Calculated properties

* ScCuCoGa [F-43m, cubic], lattice fixed to that of ScIrCoGa: HSE06 density of states within about 0.2 eV of the Fermi level 0.209 states/eV per atom, spin polarisation near the Fermi level 35.84 %, largest spin moment on one atom 1.860 μB
* NbPtCu4 [F-43m]: AM05 density of states within about 0.2 eV of the Fermi level 0.594 states/eV per atom
* WNi3Zn2 [P4/mmm, tetragonal]: LDA density of states within about 0.2 eV of the Fermi level 0.530 states/eV per atom
* TaCu [Cmmm, orthorhombic], lattice fixed to that of TaAl: LDA density of states within about 0.2 eV of the Fermi level 0.870 states/eV per atom, mean Fermi velocity 5.212 10⁵ m/s
* Si4C3Ge [P-43m, cubic], ε_biax = +3% in the (001) plane, all other strains zero: MS-PBEl (remark: doubtful: the k-mesh, or the interpolation on it, may be too coarse) density of states within about 0.2 eV of the Fermi level 0.115 states/eV per atom
* Pd4Mg3Al [I4/mmm, tetragonal]: r2SCAN+SOC density of states within about 0.2 eV of the Fermi level 0.389 states/eV per atom
* AuInTe4 [C2/m]: optB86b-vdW density of states within about 0.2 eV of the Fermi level 0.525 states/eV per atom
* La5Ag [P4/mmm]: PBEsol density of states within about 0.2 eV of the Fermi level 1.355 states/eV per atom, shear modulus (Hill average) 19.23 GPa, Young's modulus (Hill average) 47.96 GPa, elastic constant C11 57.52 GPa, elastic constant C12 13.86 GPa, elastic constant C13 24.53 GPa
* Cd2NH [R-3m, rhombohedral]: PBEsol density of states within about 0.2 eV of the Fermi level 0.246 states/eV per atom, mean Fermi velocity 3.236 10⁵ m/s
* ZrPt2S2Se4 [P3m1, trigonal]: r2SCAN+D3(BJ)+SOC density of states within about 0.2 eV of the Fermi level 0.105 states/eV per atom
* VB2 [R-3m], -1.6% uniaxial strain along [0001]: PBEsol density of states within about 0.2 eV of the Fermi level 0.184 states/eV per atom, energy relative to the unstrained cell 4.118 meV/atom, uniaxial stress, positive in tension -10.16 GPa
* YZn3Ru2 [Cmmm, orthorhombic]: PBEsol density of states within about 0.2 eV of the Fermi level 0.675 states/eV per atom, shear modulus (Hill average) 57.41 GPa, Young's modulus (Hill average) 151.5 GPa, Poisson's ratio (Hill average) 0.319, longitudinal speed of sound in a polycrystal 5.083 km/s, transverse speed of sound in a polycrystal 2.619 km/s
* dihafnium silicide [I4/mcm, tetragonal], (001) in-plane biaxial strain of +1.2%: LDA density of states within about 0.2 eV of the Fermi level 0.398 states/eV per atom, energy relative to the unstrained cell 4.932 meV/atom, mean in-plane stress, positive in tension 3.739 GPa
* L21 YAg2In: LDA density of states within about 0.2 eV of the Fermi level 0.332 states/eV per atom, mean Fermi velocity 7.361 10⁵ m/s
* HfRh2Zn [Fm-3m, cubic]: r2SCAN density of states within about 0.2 eV of the Fermi level 0.184 states/eV per atom, mean Fermi velocity 4.872 10⁵ m/s
* VZr2CN2 [Imm2]: HSE06 density of states within about 0.2 eV of the Fermi level 0.375 states/eV per atom